[DFT (PBE)] TiVSi₄ (P2/c), (001) surface, 6.1 Å thick: D(E) averaged from about 0.2 eV below to about 0.2 eV above EF = 0.642 states/eV per atom, near-EF spin polarization = 14.26 %, highest spin magnetic moment among all atomic sites = 1.093 μ_B
[DFT (PBEsol)] NaMnP (P4/nmm), (100) surface, 5.6 Å thick: D(E) averaged from about 0.2 eV below to about 0.2 eV above EF = 0.537 states/eV per atom, near-EF spin polarization = -50.52 %, highest spin magnetic moment among all atomic sites = 2.544 μ_B
[DFT (PBE)] Hf₄CN₂ (I4̄m2), (100) surface, 9.0 Å thick: D(E) averaged from about 0.2 eV below to about 0.2 eV above EF = 0.453 states/eV per atom
[DFT (PBE)] Mn₃Sn (P6₃/mmc), (0001) surface, 6.5 Å thick (remark: doubtful): D(E) averaged from about 0.2 eV below to about 0.2 eV above EF = 1.223 states/eV per atom
[DFT (PBEsol)] Co2PtNiAl4 (P4/mmm), (110) surface, 9.9 Å film: D(E) averaged from about 0.2 eV below to about 0.2 eV above EF = 0.593 states/eV per atom
[r2SCAN+rVV10] Hf2ZrCN2 (P-3m1), (10-10) surface, 11.3 Å film: D(E) averaged from about 0.2 eV below to about 0.2 eV above EF = 0.239 states/eV per atom
[DFT (PBEsol)] Ti₂Ga (P6₃/mmc): D(E) averaged from about 0.2 eV below to about 0.2 eV above EF = 1.154 states/eV per atom
[DFT (PBE)] Si₂CGe (P3m1), (112̄0) surface, 5.1 Å thick: D(E) averaged from about 0.2 eV below to about 0.2 eV above EF = 0.458 states/eV per atom
[revPBE] ordered PdGe₀.₅Si₀.₅ (Pmn2₁): D(E) averaged from about 0.2 eV below to about 0.2 eV above EF = 0.247 states/eV per atom
[DFT (PBEsol)] HfTa₂Si₆, slab model of the (001) surface, thickness ≈ 13 Å, indexed as {0001} in the underlying hexagonal cell, V substituted for the outermost Si (remark: doubtful): D(E) averaged from about 0.2 eV below to about 0.2 eV above EF = 0.888 states/eV per atom
[DFT (r2SCAN)] SnSi₂Ge₃ (P3m1) (remark: doubtful): D(E) averaged from about 0.2 eV below to about 0.2 eV above EF = 0.021 states/eV per atom
[DFT (r2SCAN)] RuPt (P6̄m2), (112̄0) surface, 8.2 Å thick: D(E) averaged from about 0.2 eV below to about 0.2 eV above EF = 1.354 states/eV per atom
[DFT (PBEsol)] copper, slab model of the (0001) surface, thickness ~15 Å, Ag replacing the outermost Cu atoms: D(E) averaged from about 0.2 eV below to about 0.2 eV above EF = 0.306 states/eV per atom
[DFT (LDA)] hcp iron (P6₃/mmc), (0001) surface, 3.8 Å thick (remark: doubtful): D(E) averaged from about 0.2 eV below to about 0.2 eV above EF = 1.900 states/eV per atom
[r2SCAN+rVV10] 6R-calcium disilicide: D(E) averaged from about 0.2 eV below to about 0.2 eV above EF = 0.151 states/eV per atom
[PBE+D3(BJ)] HfSSe (P63mc) (remark: doubtful): D(E) averaged from about 0.2 eV below to about 0.2 eV above EF = 0.112 states/eV per atom
[DFT (PBE)] W₄Re (R3̄m), (0001) surface, 4.5 Å thick: D(E) averaged from about 0.2 eV below to about 0.2 eV above EF = 1.103 states/eV per atom
[DFT (PBE)] ordered W₀.₅Mo₀.₅ (Cmmm), (010) surface, 4.5 Å thick: D(E) averaged from about 0.2 eV below to about 0.2 eV above EF = 1.053 states/eV per atom
[DFT (LDA)] CoNiSi₄, slab model of the (100) surface, ~8 Å slab cut parallel to {110} of the cubic parent structure, with Ru occupying the outermost Co sites: D(E) averaged from about 0.2 eV below to about 0.2 eV above EF = 0.452 states/eV per atom
[DFT (r2SCAN)] manganese antimonide, slab model of the (101̄0) surface, thickness ~10 Å, As replacing the outermost Sb atoms: D(E) averaged from about 0.2 eV below to about 0.2 eV above EF = 0.371 states/eV per atom, near-EF spin polarization = -7.74 %, highest spin magnetic moment among all atomic sites = 3.732 μ_B
[DFT (r2SCAN)] TaWGe₂Si₂ (Amm2), (010) surface, 9.3 Å thick: D(E) averaged from about 0.2 eV below to about 0.2 eV above EF = 0.501 states/eV per atom
[DFT (PBEsol)] CoPtNi (P4/nmm), (100) surface, 6.6 Å thick (remark: doubtful): D(E) averaged from about 0.2 eV below to about 0.2 eV above EF = 1.371 states/eV per atom, near-EF spin polarization = -66.30 %, highest spin magnetic moment among all atomic sites = 1.938 μ_B
[DFT (LDA)] B1 indium nitride, (001) surface, 7.0 Å thick (remark: doubtful): D(E) averaged from about 0.2 eV below to about 0.2 eV above EF = 0.141 states/eV per atom
[DFT (PBEsol)] CsSeO₄ (I4₁/amd), (001) surface, 14.6 Å thick: D(E) averaged from about 0.2 eV below to about 0.2 eV above EF = 1.346 states/eV per atom
[DFT (r2SCAN)] palladium monosilicide, slab model of the (100) surface, thickness ~11 Å, Al replacing the outermost Si atoms: D(E) averaged from about 0.2 eV below to about 0.2 eV above EF = 0.441 states/eV per atom
[DFT (r2SCAN)] ThOs₂Si₂ (I4/mmm), (100) surface, 6.3 Å thick: D(E) averaged from about 0.2 eV below to about 0.2 eV above EF = 0.808 states/eV per atom
[DFT (LDA)] AgAl₅ (P2/m), (001) surface, 6.9 Å thick: D(E) averaged from about 0.2 eV below to about 0.2 eV above EF = 0.507 states/eV per atom
[DFT (PBEsol)] Pt₃Al (I4/mcm): D(E) averaged from about 0.2 eV below to about 0.2 eV above EF = 0.491 states/eV per atom
[DFT (PBEsol)] TaW₂ (Fmmm), (001) surface, 6.8 Å thick: D(E) averaged from about 0.2 eV below to about 0.2 eV above EF = 0.891 states/eV per atom
[DFT (PBEsol)] CaAlSi, slab model of the (112̄0) surface, ca. 10 Å thick, in the ordered crystal's own setting, outermost Ca sites occupied by Ba: D(E) averaged from about 0.2 eV below to about 0.2 eV above EF = 0.443 states/eV per atom
[DFT (PBE)] TiNbO₄ (I4̄m2): D(E) averaged from about 0.2 eV below to about 0.2 eV above EF = 0.589 states/eV per atom, near-EF spin polarization = 70.39 %, highest spin magnetic moment among all atomic sites = 0.351 μ_B
[DFT (r2SCAN)] RhPt (R3̄m), (101̄0) surface, 5.5 Å thick: D(E) averaged from about 0.2 eV below to about 0.2 eV above EF = 1.681 states/eV per atom